Q: What does B2GP-PLYP-D3(BJ)//ωB97X-D3(BJ) give for the gas-phase dissociation B(vinyl)2 → B(vinyl) + C2H3 (remark: not checked against measurements; spin-contaminated)?
A: The bond dissociation energy at 0 K is 4.08 eV.

Q: What does B2GP-PLYP-D3(BJ)//ωB97X-D3(BJ) give for the gas-phase dissociation BMe2(OCH2CF3) → BMe2 + OCH2CF3 (remark: not checked against measurements)?
A: The bond dissociation energy at 0 K is 5.89 eV.

Q: What does r2SCAN-D4//ωB97X-D3(BJ) give for the gas-phase dissociation Si(CH2tBu)(OMe)3 → Si(CH2tBu)(OMe)2 + OCH3 (remark: not checked against measurements)?
A: The bond dissociation energy at 0 K is 4.90 eV.

Q: What does ωB97M-V//ωB97X-D3(BJ) give for the gas-phase dissociation InCl2(OSiH3) → InCl2 + SiH3O (remark: not checked against measurements)?
A: The bond dissociation energy at 0 K is 3.65 eV.

Task: estimate the ωB97M-V//ωB97X-D3(BJ) result for the gas-phase dissociation GaCl3(SMe2) → GaCl3 + Me2S (remark: not checked against measurements).
Answer: bond dissociation energy at 0 K 1.14 eV

Task: estimate the ωB97M-V//ωB97X-D3(BJ) result for the gas-phase dissociation allyl → CH2=C=CH2 + H (parent molecule: allyl radical) (remark: not checked against measurements).
Answer: bond dissociation energy at 0 K 2.37 eV

Task: estimate the B2GP-PLYP-D3(BJ)//ωB97X-D3(BJ) result for the gas-phase dissociation GeMe2(NH2) → GeMe(NH2) + CH3 (remark: not checked against measurements).
Answer: bond dissociation energy at 0 K 1.46 eV

Task: estimate the r2SCAN-D4//ωB97X-D3(BJ) result for the gas-phase dissociation Ta(NH2)3 → Ta(NH2)2 + NH2 (remark: not checked against measurements).
Answer: bond dissociation energy at 0 K 4.15 eV

Task: estimate the ωB97M-V//ωB97X-D3(BJ) result for the dissociation of Hf(O)H2 into Hf(O)H and H in the gas phase (remark: not checked against measurements).
Answer: bond dissociation energy at 0 K 3.08 eV

Task: estimate the PBE0-D3(BJ)//ωB97X-D3(BJ) result for the gas-phase dissociation iPr-fmd → (CH3)2CHNCH + NiPr (parent molecule: the neutral radical of the N,N'-diisopropylformamidinato ligand) (remark: not checked against measurements).
Answer: bond dissociation energy at 0 K 3.67 eV

Q: What does ωB97M-V//ωB97X-D3(BJ) give for the dissociation of gaseous Co(CO)3(NO) into Co(CO)2(NO) and CO (remark: not checked against measurements; spin-contaminated)?
A: The bond dissociation energy at 0 K is 1.20 eV.

Q: What does ωB97M-V//ωB97X-D3(BJ) give for the gas-phase dissociation HfCpMe3 → HfCpMe2 + CH3 (remark: not checked against measurements)?
A: The bond dissociation energy at 0 K is 3.42 eV.

Q: What does PBE0-D3(BJ)//ωB97X-D3(BJ) give for the dissociation of SnCl3I into SnCl3 and I in the gas phase (remark: not checked against measurements)?
A: The bond dissociation energy at 0 K is 2.41 eV.

Task: estimate the r2SCAN-D4//ωB97X-D3(BJ) result for the dissociation of HfF(NH3) into Hf(NH3) and F in the gas phase (remark: not checked against measurements).
Answer: bond dissociation energy at 0 K 7.18 eV

Task: estimate the PBE0-D3(BJ)//ωB97X-D3(BJ) result for the gas-phase dissociation Pb(OH) → Pb + OH (remark: not checked against measurements; an atom's spin-orbit lowering may be too small).
Answer: bond dissociation energy at 0 K 2.77 eV

Q: What does r2SCAN-D4//ωB97X-D3(BJ) give for the dissociation of S(O)H2 into S(O)H and H in the gas phase (remark: not checked against measurements)?
A: The bond dissociation energy at 0 K is 2.30 eV.

Q: What does ωB97M-V//ωB97X-D3(BJ) give for the dissociation of gaseous CF3COOH into CF3 and HOCO (parent molecule: trifluoroacetic acid) (remark: not checked against measurements)?
A: The bond dissociation energy at 0 K is 3.93 eV.

Q: What does ωB97M-V//ωB97X-D3(BJ) give for the dissociation of RhCl2(NH2) into RhCl(NH2) and Cl in the gas phase (remark: not checked against measurements; a ground state's spin is unsure)?
A: The bond dissociation energy at 0 K is 2.65 eV.

Q: What does r2SCAN-D4//ωB97X-D3(BJ) give for the gas-phase dissociation GaH2(NHMe) → GaH(NHMe) + H (remark: not checked against measurements)?
A: The bond dissociation energy at 0 K is 3.37 eV.

Task: estimate the PBE0-D3(BJ)//ωB97X-D3(BJ) result for the gas-phase dissociation Te(iPr)F → Te(iPr) + F (remark: not checked against measurements; a structure keeps a stray imaginary mode).
Answer: bond dissociation energy at 0 K 3.48 eV

Q: What does r2SCAN-D4//ωB97X-D3(BJ) give for the gas-phase dissociation SeHI → SeH + I (remark: not checked against measurements)?
A: The bond dissociation energy at 0 K is 1.74 eV.

Task: estimate the CCSD(T)//ωB97X-D3(BJ) result for the gas-phase dissociation GeMe2Cl → GeMeCl + CH3 (remark: not checked against measurements).
Answer: bond dissociation energy at 0 K 1.70 eV

Q: What does ωB97M-V//ωB97X-D3(BJ) give for the gas-phase dissociation TiF4(py) → TiF3(py) + F (py: pyridine) (remark: not checked against measurements)?
A: The bond dissociation energy at 0 K is 5.21 eV.

Task: estimate the r2SCAN-D4//ωB97X-D3(BJ) result for the dissociation of CF3 into CF2 and F in the gas phase (remark: not checked against measurements).
Answer: bond dissociation energy at 0 K 3.97 eV